Computed values

B2 strontium sulphide, P = 3 GPa by AM05 -> directional harmonic mean hole mass ⟨1/mh*⟩⁻¹ 0.393 mₑ
titania in No. 62 by GGA-PBEsol -> directional harmonic mean hole mass ⟨1/mh*⟩⁻¹ 2.848 mₑ; vs measured: TiO2 (anatase, I41/amd): hole mass = 0.8 m_e
In4C2SSe in No. 82 by MS2 -> directional harmonic mean hole mass ⟨1/mh*⟩⁻¹ 0.153 mₑ
Sn4Se3Te, 2D form, in-plane strain: +2.25%, biaxial by GGA-PBEsol (remark: doubtful) -> directional harmonic mean hole mass ⟨1/mh*⟩⁻¹ 0.121 mₑ